DFT results

| Compound | Symmetry | System | Theory | Surface energy [J/m²] |
|---|---|---|---|---|
| CaCdSe2 | Pmn21 | (001) surface | r2SCAN+rVV10 | 0.54 |